First-principles data

Q: What does PET-OMat-S (machine-learned potential) give for Pd8AuSn2 in Immm?
A: The volume is 17 Å³ per atom.